Simulation summary

Crystal & Method & Remark & Result \\
\hline
I4$_1$md NbP(103)/I4$_1$/a BaWO$_4$(001) & r2SCAN+rVV10 with HSE06 band edges & this method failed a lab check: a barrier's change between two metals on one substrate & n-type Schottky barrier height 2.14 eV; p-type Schottky barrier height 4.08 eV \\
P6$_3$/mmc InGaO$_3$(11$\bar{2}$0) on a F$\bar{4}$3m NbFeSb(110) substrate & r2SCAN+rVV10 with HSE06 band edges & - & VBO (InGaO$_3$ relative to NbFeSb) -2.67 eV; CBO (InGaO$_3$ relative to NbFeSb) -0.63 eV \\
LaIr$_5$ on top of Si(110) & r2SCAN with HSE06 band edges & this method failed its lab check & n-type Schottky barrier height 0.68 eV; p-type Schottky barrier height 0.43 eV \\
KTaO$_3$/BaTiO$_3$ heterojunction, strained to BaTiO$_3$ (001) & a dielectric-dependent hybrid+SOC & this method failed a lab check: barrier for electrons & CBO (BaTiO$_3$ relative to KTaO$_3$) -0.168 eV \\
crystalline Zr/a-HfO$_2$ interface, with 4.5 O/nm² at the interface & r2SCAN & a learned potential made the glass; this method failed its lab check & effective work function (EWF) 3.516 eV \\
Ibam SiSe$_2$(110)/I$\bar{4}$2m Cu$_2$ZnGeSe$_4$(001) interface & r2SCAN+rVV10 & - & W$_{sep}$ 0.28 J/m2; shortest nearest-neighbor distance across the interface 2.54 Å; interfacial dipole energy -1.04 eV \\
InAsSb (Sb fraction 0.3125)/InAsSb (Sb fraction 0.5) heterojunction, strained to InAs$_{0.6875}$Sb$_{0.3125}$ (110) & HSE06+SOC & a layer has next to no gap & CBO (InAs$_{0.5}$Sb$_{0.5}$ relative to InAs$_{0.6875}$Sb$_{0.3125}$) 0.255 eV; VBO (InAs$_{0.6875}$Sb$_{0.3125}$ relative to InAs$_{0.5}$Sb$_{0.5}$) -0.153 eV; calculated E$_g$(InAs$_{0.6875}$Sb$_{0.3125}$) 0.000 eV; calculated E$_g$(InAs$_{0.5}$Sb$_{0.5}$) 0.102 eV \\
P63/mmc Ti2AlC(0001) on Cmc21 Si2N2O(110) & r2SCAN+rVV10 & this method failed a lab check: work of separation & W$_{sep}$ 3.10 J/m2 \\